[DFT-PBEsol] Cu2O (Pn-3m): ρ = 6.316 g cm⁻³, avg. NN distance rNN = 1.828 Å, lattice parameter a = 4.222 Å, mean Cu-site bond distance (CN = 2) = 1.828 Å [measured: density = 6 g/cm³ (293 to 298 K), a = 4.25 Å]
[DFT-PBE] zinc tin oxide ZnSnO2 (Pm, monoclinic), (001) biaxial strain, ε = +1.5%: elastic strain energy = 1.524 meV atom⁻¹, mean in-plane normal stress in the tension-positive convention = 1.145 GPa
[DFT-PBE] palladium aluminum silicide PdAl2Si2 (P-3m1, trigonal): near-Fermi-level density of states (DOS, window half-width ≈ 0.2 eV) = 0.303 states/eV per atom
[PBEsol+D3] lead zinc iodide PbZnI4 (P3m1, trigonal): mean atomic volume = 34.5 Å³ per atom
[DFT-PBE] MoN (P63/mmc): near-Fermi-level density of states (DOS, window half-width ≈ 0.2 eV) = 0.380 states/eV per atom
[MACE-MPA-0 (machine-learned potential)] Hf2GeO6 (P-3m1): lowest zone-center optical phonon frequency (negative if imaginary) = -89.52 cm⁻¹
[DFT-r2SCAN] Ga2AlPAs2 (P3m1), -0.75% biaxial strain in the (11-20) plane: ε(0) = 11.7
[DFT (LDA)] indium gallium aluminum phosphide InGaAlP3 (Imm2, orthorhombic): harmonic mean of the directional hole effective masses = 0.223 m0
[AM05] indium aluminum phosphide InAl2P3 (P3m1, trigonal), uniaxially strained by +2% along [1-100]: mean atomic volume = 22.4 Å³ per atom
[DFT-PBE] palladium phosphide PdP2 (C2/c, monoclinic), (001) biaxial strain, ε = +1%: average electron effective mass = 0.20 m0
[Stillinger-Weber (force field)] molybdenum selenide MoSe2, two-dimensional crystal, in-plane uniaxial ε = -1.2%, ⊥ shortest lattice translation: elastic strain energy = 1.485 meV atom⁻¹, in-plane uniaxial stress (+ tensile, − compressive) = -1.255 N/m
[SevenNet-0 (machine-learned potential)] NaIO2H2 (Cmcm, orthorhombic) (remark: doubtful: it relaxed to a cell whose proportions differ from the given one's by over 8%): lowest zone-center optical phonon frequency (negative if imaginary) = -63.88 cm⁻¹
[GFN1-xTB (tight binding)] WNbS2Se2, two-dimensional crystal, uniaxial strain εxx = +1%, x ∥ shortest lattice vector: near-Fermi-level density of states (DOS, window half-width ≈ 0.2 eV) = 0.760 states/eV per atom, elastic strain energy = 0.764 meV atom⁻¹, in-plane uniaxial stress (+ tensile, − compressive) = 0.686 N/m
[DFT-PBEsol] Ba3BPO3 (P63/mmc, hexagonal), (0001) in-plane biaxial strain of +2%, no out-of-plane cell relaxation: elastic strain energy = 7.337 meV atom⁻¹, mean in-plane normal stress in the tension-positive convention = 2.804 GPa
[DFT-PBE] titanium germanide TiGe2 (Immm, orthorhombic): lattice parameter a = 3.127 Å, unit-cell edge length b = 3.555 Å, unit cell dimension c = 8.830 Å, ρ = 6.535 g cm⁻³, avg. NN distance rNN = 2.765 Å, minimum distance from Ti to any other atom = 2.765 Å [measured: TiGe2 (TiSi2 type, Fddd): density = 6.69 g/cm³ (X-ray)]
[DFT (LDA)] ordered Si0.5Ge0.5 (Cm, monoclinic): mean atomic volume = 20.9 Å³ per atom